r2SCAN gives Ba$_2$Mg$_3$AlGe$_4$ [P$\bar{4}$m2, no. 115] an incompressibility of 50 GPa.

r2SCAN gives BeSO4 [I-4] an incompressibility of 36 GPa.

r²SCAN+rVV10 predicts that Ag2SiTe3 [P21/c] has an incompressibility of 35 GPa.

r2SCAN predicts that Pt$_4$AlSi$_3$ [Pm, no. 6] has an incompressibility of 188 GPa.

r2SCAN predicts that Ca2RhIr3P4 [P-4m2] has an incompressibility of 169 GPa.

r2SCAN gives Sr$_3$CaPd [C2/m, no. 12] an incompressibility of 18 GPa.

r2SCAN gives Ti$_2$Pd$_2$GaAl [P$\bar{6}$m2, no. 187] an incompressibility of 147 GPa.

r2SCAN predicts that NaZrS2 [R-3m] has an incompressibility of 65 GPa.

r²SCAN+rVV10 gives MgScInBr$_6$ [P312, no. 149] an incompressibility of 20 GPa.

r2SCAN gives La$_2$Rh$_3$IrGe$_4$ [P$\bar{4}$m2, no. 115] an incompressibility of 145 GPa.

r²SCAN+rVV10 predicts that CaLa$_5$Bi$_6$ [C2/m, no. 12] has an incompressibility of 49 GPa.

r²SCAN+rVV10 gives Rb$_4$OBr$_2$ [I4/mmm, no. 139] an incompressibility of 17 GPa.